formula & symmetry & functional & net magnetic moment [μB per atom] \\
\hline
wurtzite InAs & P63mc & HSE06+D3 & 0.00 \\